| Formula | Space group | Case | experiment | Theory | Result |
|---|---|---|---|---|---|
| Ti3ZrO8 | Cm | +3% uniaxial deformation along [100] | - | GGA-PBEsol | cell length a 10.88 Å; lattice parameter b 3.804 Å; lattice parameter c 7.602 Å; ρ_calc 4.124 g/cm³; mean nearest-neighbour distance 1.934 Å; min. O–1NN distance 1.892 Å |
| MnP-type NiSi | Pnma | -1.5% biaxial strain in the (100) plane, other dimensions held | - | GGA-PBEsol | density of states within about 0.2 eV of the Fermi energy 0.281 states/eV per atom |
| WO3 | P-42_1m | at 8 GPa | WO3 (monoclinic, P21/c) at ambient pressure: band gap = 2.8 eV | HSE06@PBE | calculated band-gap energy 2.71 eV |
| MgZnO2 | P3m1 | +3% biaxial strain in the (0001) plane, other dimensions held | - | PET-OMAD-S (machine-learned potential) | strain energy per atom 19.19 meV per atom; half-trace of the in-plane stress tensor (compression negative) 8.087 GPa |
| TaHfSe4 | - | two-dimensional structure | - | GGA-PBEsol | vacuum work function 4.86 eV |
| SnSi3CGe3 | Cm | - | - | GGA-PBE | V/N 20.0 Å3/atom |
| OsTiP | P-62m | (10-10) biaxial strain, ε_∥ = -3%, ε_⊥ = 0 | - | vdW-DF2 | strain energy per atom 40.73 meV per atom; half-trace of the in-plane stress tensor (compression negative) -15.77 GPa |
| Al2Mg | Cmcm | - | - | r2SCAN meta-GGA | ρ_calc 2.434 g/cm³; mean nearest-neighbour distance 2.888 Å; cell length a 4.150 Å; lattice parameter b 12.48 Å; lattice parameter c 4.125 Å |